DFT results

## rutile TiO2 in P42/mnm, interstitial H, charge 0, spin 1/2, about C1 symmetry, nucleus: Ti with 6 O at 1.88 to 2.02 Å, 2.83 Å from the atom with the most spin
PBEsol on HSE06 geometries results
remark: hardly checked against measurements for such a metal; the orbital term is left out, and may be large
axial component of the ⁴⁷Ti hyperfine tensor, (A∥ − a_iso)/2: -2.25 MHz